First-principles data

With r²SCAN, we obtain for ordered In$_{0.75}$Sc$_{0.25}$N (P3m1) a crystallographic density D$_{x}$ of 6.055 g/cc, a mean nearest-neighbour distance of 2.137 Å, a unit cell dimension a of 3.544 Å, a c-axis lattice parameter of 11.23 Å and a ⟨d⟩ from the Sc site to its 4 NNs of 2.112 Å.

With GGA-PBEsol, we obtain for O$_{6}$Pb$_{2}$SnZr (P4mm) a crystallographic density D$_{x}$ of 8.519 g/cc, a mean nearest-neighbour distance of 2.135 Å, a unit cell dimension a of 5.791 Å, a c-axis lattice parameter of 4.187 Å and a ⟨d⟩ from the Sn site to its 5 NNs of 2.043 Å.